Computed values

ThPbNa2Se4 in P2/m
functional: r2SCAN+rVV10
n-type DOS effective mass: 1.4 m_e
effective density of states at the conduction band edge at 300 K: 4.2e+19 cm^-3
CB1–CB2 separation: 0.49 eV
effective mass (holes): 0.90 m_e
DOS effective mass m*_DOS (holes): 1.8 m_e
valence-band effective DOS at 300 K: 6.2e+19 cm^-3

Bi2PdK2 in Cmcm
functional: r2SCAN+rVV10
n-type DOS effective mass: 0.74 m_e
effective density of states at the conduction band edge at 300 K: 1.6e+19 cm^-3
CB1–CB2 separation: 0.26 eV
effective mass (holes): 1.9 m_e
DOS effective mass m*_DOS (holes): 4.8 m_e
valence-band effective DOS at 300 K: 2.7e+20 cm^-3

CaLiCs2Cl5 in Cmc21
functional: r2SCAN+rVV10
n-type DOS effective mass: 1.7 m_e
effective density of states at the conduction band edge at 300 K: 5.5e+19 cm^-3
CB1–CB2 separation: 0.06 eV
effective mass (holes): 8.1 m_e
DOS effective mass m*_DOS (holes): 8.4 m_e
valence-band effective DOS at 300 K: 6.1e+20 cm^-3

PuSbCl6 in R-3
functional: r2SCAN+rVV10
n-type DOS effective mass: 3.7 m_e
effective density of states at the conduction band edge at 300 K: 1.8e+20 cm^-3
ΔE to next CB (same spin): 0.01 eV
ΔE from CBM to opposite-spin CBM: 1.37 eV
DOS effective mass m*_DOS (holes): 23 m_e
valence-band effective DOS at 300 K: 2.9e+21 cm^-3

BaIn2SnBr6 in R3
functional: r2SCAN+rVV10
n-type DOS effective mass: 1.3 m_e
effective density of states at the conduction band edge at 300 K: 3.8e+19 cm^-3
CB1–CB2 separation: 0.70 eV
effective mass (holes): 1.9 m_e
DOS effective mass m*_DOS (holes): 2.0 m_e
valence-band effective DOS at 300 K: 7e+19 cm^-3

C12H24CuN10O8 in P-1
functional: r2SCAN+rVV10
n-type DOS effective mass: 10 m_e
effective density of states at the conduction band edge at 300 K: 8.3e+20 cm^-3
ΔE to next CB (same spin): 0.81 eV
ΔE from CBM to opposite-spin CBM: 0.79 eV
DOS effective mass m*_DOS (holes): 14 m_e
valence-band effective DOS at 300 K: 1.3e+21 cm^-3

Cr2SrO4 in Pmmn
functional: r2SCAN+U
n-type DOS effective mass: 2.7 m_e
effective density of states at the conduction band edge at 300 K: 1.1e+20 cm^-3
ΔE to next CB (same spin): 0.03 eV
effective mass (holes): 5.5 m_e
DOS effective mass m*_DOS (holes): 6.8 m_e
valence-band effective DOS at 300 K: 4.4e+20 cm^-3

C6H24Cl6N3Sb in P-1
functional: r2SCAN+rVV10
n-type DOS effective mass: 9.6 m_e
effective density of states at the conduction band edge at 300 K: 7.5e+20 cm^-3
CB1–CB2 separation: 0.19 eV
effective mass (holes): 24 m_e
DOS effective mass m*_DOS (holes): 11 m_e
valence-band effective DOS at 300 K: 8.9e+20 cm^-3

Ca2SrPo3 in Immm
functional: r2SCAN+rVV10
n-type DOS effective mass: 0.90 m_e
effective density of states at the conduction band edge at 300 K: 2.1e+19 cm^-3
CB1–CB2 separation: 0.42 eV
effective mass (holes): 0.55 m_e
DOS effective mass m*_DOS (holes): 0.85 m_e
valence-band effective DOS at 300 K: 2e+19 cm^-3

Sr3Si4 in P42/mnm
functional: r²SCAN
n-type DOS effective mass: 0.89 m_e
effective density of states at the conduction band edge at 300 K: 2.1e+19 cm^-3
CB1–CB2 separation: 0.38 eV
effective mass (holes): 1.3 m_e
DOS effective mass m*_DOS (holes): 2.2 m_e
valence-band effective DOS at 300 K: 8.2e+19 cm^-3

C5H9Cl2N3 in P21/c
functional: r2SCAN+rVV10
n-type DOS effective mass: 7.8 m_e
effective density of states at the conduction band edge at 300 K: 5.4e+20 cm^-3
CB1–CB2 separation: 0.00 eV
effective mass (holes): 6.0 m_e
DOS effective mass m*_DOS (holes): 6.6 m_e
valence-band effective DOS at 300 K: 4.3e+20 cm^-3

NiMgGe2O6 in C2/c
functional: r2SCAN+U
n-type DOS effective mass: 0.36 m_e
effective density of states at the conduction band edge at 300 K: 5.5e+18 cm^-3
ΔE to next CB (same spin): 1.38 eV
effective mass (holes): 6.7 m_e
DOS effective mass m*_DOS (holes): 7.2 m_e
valence-band effective DOS at 300 K: 4.8e+20 cm^-3